Calculated properties

Cu2O(100) with 5.6 bridging OH per nm² (a model of copper's native oxide), carrying the product of O-H* + Ru(dmpd)2 → O-Ru(dmpd)* + Hdmpd, H2 adsorbed, at a gas pressure of 10 Pa, in a 1.43 nm² simulation cell / transition-state theory on optB88-vdW//r²SCAN+rVV10 (remark: not checked against measurements; a bond of the adsorbed molecule is much longer than in the gas; the precursor's own reaction is doubtful; the reference surface relaxed to a lower form) / base-10 logarithm of the equilibrium fractional coverage of the intact adsorbate at 250 °C, without reactions: -10.6
a-TiO2 surface (4.1 OH·nm⁻²) after conversion of Mo(C6H6)2 to Mo(C6H6)* with C6H6 evolution, H2 adsorbed, at a gas pressure of 10 Pa, in a 1.46 nm² simulation cell / transition-state theory on rev-vdW-DF2//r²SCAN+rVV10 (remark: not checked against measurements; one patch of a glass that a learned potential made; the precursor's own reaction is doubtful) / base-10 logarithm of the equilibrium fractional coverage of the intact adsorbate at 250 °C, without reactions: -5.4
Ru(0001) + (2×2)-O_hcp at θ = 1/4, HfCl4 adsorbed on a full inhibitor layer of (dimethylamino)trimethylsilane (bound by SiMe3(NMe2) → SiC3H9* + C2H6N*; 1.1 per nm²), at a gas pressure of 10 Pa, in a 1.76 nm² simulation cell / transition-state theory on r²SCAN+rVV10 (remark: not checked against measurements; the inhibitors move aside, over an unknown barrier; with estimated vibrations) / base-10 logarithm of the equilibrium fractional coverage of the intact adsorbate at 250 °C, without reactions: 0.0
amorphous HfO2 with 6.7 OH per nm², tetrakis(dimethylamido)hafnium adsorbed on a full inhibitor layer of pinacolborane (bound by HBpin + H* → BC6H12O2* + H2; 3.3 per nm²), less one molecule per cell,, 1.19 nm² cell, gas at 10 Pa / transition-state theory on ωB97M-V//r²SCAN+rVV10 (remark: not checked against measurements; one patch of a glass that a learned potential made; with estimated vibrations) / base-10 logarithm of the equilibrium fractional coverage of the intact adsorbate at 250 °C, without reactions: -5.7
bare TiN(100), Mo(CO)6 adsorbed on a full inhibitor layer of acetylacetone (enol) (bound by Hacac → C5H7O2* + ½ H2; 3.4 per nm²), 1.78 nm² cell, gas at 10 Pa / transition-state theory on r²SCAN+rVV10 (remark: not checked against measurements; its electronic state is in doubt; with estimated vibrations) / base-10 logarithm of the equilibrium fractional coverage of the intact adsorbate at 250 °C, without reactions: -9.6
amorphous SiO2 with 4.1 OH per nm², bis(N,N'-diisopropylacetamidinato)cobalt adsorbed on a full inhibitor layer of (dimethylamino)trimethylsilane (bound by SiMe3(NMe2) + H* → SiC3H9* + C2H7N; 2.8 per nm²), less one molecule per cell,, 1.45 nm² cell, gas at 10 Pa / transition-state theory on rev-vdW-DF2//r²SCAN+rVV10 (remark: not checked against measurements; one patch of a glass that a learned potential made; the slab has a lower form; with estimated vibrations) / base-10 logarithm of the equilibrium fractional coverage of the intact adsorbate at 250 °C, without reactions: -9.7
Si0.5Ge0.5(100) with Si-OH and Ge-H on every dimer, zigzagging between the two sides of the row, tricarbonyl(trimethylenemethane)ruthenium adsorbed, at a gas pressure of 10 Pa, in a 1.22 nm² simulation cell / transition-state theory on optB88-vdW//r²SCAN+rVV10 (remark: not checked against measurements; one random arrangement of the alloy) / base-10 logarithm of the equilibrium fractional coverage of the intact adsorbate at 250 °C, without reactions: -7.4
W native oxide, modeled as a-WO3 with 4.1 OH/nm², H2 adsorbed on a full inhibitor layer of trimethoxy(propyl)silane (bound by Si(nPr)(OMe)3 + H* → SiC5H13O2* + CH4O; 2.0 per nm²), at a gas pressure of 10 Pa, in a 1.46 nm² simulation cell / transition-state theory on HSE06-D3(BJ)//r²SCAN+rVV10 (remark: r2SCAN+rVV10 missed its lab check on layers' densities and losses; one patch of a glass that a learned potential made) / base-10 logarithm of the equilibrium fractional coverage of the intact adsorbate at 250 °C, without reactions: -7.6
hydroxylated monoclinic ZrO2(-111), with 4.5 bridging OH per nm², carrying the product of O-H* + Ru(PhEt)(Et-chd) → O-Ru(PhEt)(Et-chd·H)*, H2 adsorbed, 1.33 nm² cell, gas at 10 Pa / transition-state theory on r²SCAN+rVV10 (remark: not checked against measurements) / base-10 logarithm of the equilibrium fractional coverage of the intact adsorbate at 250 °C, without reactions: -7.1
amorphous MoO3 with 4.1 OH per nm² (a model of molybdenum's native oxide), carrying the product of Ru(cymene)(chd) → Ru(cymene)* + chd, H2 adsorbed, at a gas pressure of 10 Pa, in a 1.46 nm² simulation cell / transition-state theory on optB88-vdW//r²SCAN+rVV10 (remark: not checked against measurements; includes a rearrangement of the surface; one patch of a glass that a learned potential made; the precursor's own reaction is doubtful) / base-10 logarithm of the equilibrium fractional coverage of the intact adsorbate at 250 °C, without reactions: -9.1
clean Mo(110), MoO2Cl2 adsorbed on a full inhibitor layer of hexanethiol (bound by HexSH → C6H13S* + ½ H2; 5.9 per nm²), at a gas pressure of 10 Pa, in a 1.54 nm² simulation cell / transition-state theory on optB88-vdW//r²SCAN+rVV10 (remark: not checked against measurements; it binds more strongly between the inhibitors; with estimated vibrations) / base-10 logarithm of the equilibrium fractional coverage of the intact adsorbate at 400 °C, without reactions: -8.1
bare Cu(111), (1-ethyl-1,4-cyclohexadiene)(ethylbenzene)ruthenium adsorbed on a full inhibitor layer of butanethiol (bound by BuSH → C4H9S* + ½ H2; 6.1 per nm²), 1.48 nm² cell, gas at 10 Pa / transition-state theory on rev-vdW-DF2//r²SCAN+rVV10 (remark: not checked against measurements; with estimated vibrations) / base-10 logarithm of the equilibrium fractional coverage of the intact adsorbate at 250 °C, without reactions: -10.7
bare cubic TaN(100), distorted, MoCl5 adsorbed on a full inhibitor layer of butylphosphonic acid (bound by BuPO3H2 → PC4H10O3* + ½ H2; 5.2 per nm²), less one molecule per cell,, 1.54 nm² cell, gas at 10 Pa / transition-state theory on r²SCAN+rVV10 (remark: not checked against measurements; each molecule is taken to wait as the bound ion; the adsorbed precursor is ionized, so this holds only at about one per cell; the ideal slab's distortion is peculiar to this cell; the reference layer relaxed to a lower form; with estimated vibrations) / base-10 logarithm of the equilibrium fractional coverage of the intact adsorbate at 400 °C, without reactions: 0.0
amorphous Si3N4 with F and NH surface densities of 4.3 and 4.3 nm⁻², respectively, bis(ethylbenzene)molybdenum adsorbed, at a gas pressure of 10 Pa, in a 1.16 nm² simulation cell / transition-state theory on r²SCAN+rVV10 (remark: not checked against measurements; a structure isn't fully relaxed; crowded by its periodic images; one patch of a glass that a learned potential made; the slab has a lower form) / base-10 logarithm of the equilibrium fractional coverage of the intact adsorbate at 250 °C, without reactions: -5.8
Si(100)-(2×1) with one Si–OH and one Si–H per dimer and all Si–OH sites along the same edge of the row, tetrakis(dimethylamido)hafnium adsorbed on a full inhibitor layer of (dimethylamino)trimethylsilane (bound by SiMe3(NMe2) + H* → SiC3H9* + C2H7N; 3.4 per nm²), at a gas pressure of 10 Pa, in a 1.18 nm² simulation cell / transition-state theory on HSE06-D3(BJ)//r²SCAN+rVV10 (remark: not checked against measurements; with estimated vibrations) / base-10 logarithm of the equilibrium fractional coverage of the intact adsorbate at 250 °C, without reactions: -10.2
AlN(0001), with NH2 on three in four of the top Al atoms and NH3 on the rest, carrying the product of N-H* + Ru(EtCp)(dmpd) → N-Ru(EtCp)* + Hdmpd, H2 adsorbed, at a gas pressure of 10 Pa, in a 1.00 nm² simulation cell / transition-state theory on optB88-vdW//r²SCAN+rVV10 (remark: not checked against measurements; the polar slab has an unscreened field; the precursor's own reaction is doubtful) / base-10 logarithm of the equilibrium fractional coverage of the intact adsorbate at 250 °C, without reactions: -6.0
clean W(110), tetrakis(dimethylamido)hafnium adsorbed on a full inhibitor layer of butanethiol (bound by BuSH → C4H9S* + ½ H2; 6.1 per nm²), less one molecule per cell,, at a gas pressure of 10 Pa, in a 1.48 nm² simulation cell / transition-state theory on rev-vdW-DF2//r²SCAN+rVV10 (remark: not checked against measurements; the reference layer relaxed to a lower form; with estimated vibrations) / base-10 logarithm of the equilibrium fractional coverage of the intact adsorbate at 250 °C, without reactions: -10.6
Ge(100)-(2×1):H with one H per dimer atom, MoF6 adsorbed, at a gas pressure of 10 Pa, in a 1.28 nm² simulation cell / transition-state theory on rev-vdW-DF2//r²SCAN+rVV10 (remark: not checked against measurements; an electron probably moves on adsorption) / base-10 logarithm of the equilibrium fractional coverage of the intact adsorbate at 250 °C, without reactions: -5.2
clean Co(0001), bis(cyclopentadienyl)cobalt adsorbed on a full inhibitor layer of butanethiol (bound by BuSH → C4H9S* + ½ H2; 6.1 per nm²), less one molecule per cell,, at a gas pressure of 10 Pa, in a 1.47 nm² simulation cell / transition-state theory on optB88-vdW//r²SCAN+rVV10 (remark: not checked against measurements; its electronic state is in doubt; with estimated vibrations) / base-10 logarithm of the equilibrium fractional coverage of the intact adsorbate at 250 °C, without reactions: -6.8